First-principles data

Task: estimate the PBEsol+SOC result for a two-dimensional crystal of At2 Pb1 (bilayer, 0° twist, At over deeper-lying At).
Answer: valence band maximum below the vacuum level 5.14 eV

Q: What does DFT-LDA give for a two-dimensional crystal of Se1 Te2 (2L, θ = 180°, Te atop Te) (remark: doubtful)?
A: The valence band maximum below the vacuum level is 5.80 eV.